First-principles data

[HSE06] In-site As near the Al2O3/InAs(001) interface with indium-terminated InAs, 6.8 Å into the InAs from interface 1, the upper cation-terminated (001) face of InAs against Al2O3, at a site bonded to 4 As (remark: one site in one model; one charge is only metastable; this method missed its lab check): trap energy ET − EV for the +2/+1 transition, with respect to the InAs valence band = 0.46 eV, (+2/+1) charge transition level below the CBM of InAs = -0.22 eV, (+2/+1) charge transition level above the VBM of amorphous Al2O3 = 2.83 eV, (+2/+1) charge transition level below the CBM of amorphous Al2O3 = 2.61 eV, trap energy ET − EV for the +1/0 transition, with respect to the InAs valence band = 0.53 eV, (+1/0) charge transition level below the CBM of InAs = -0.28 eV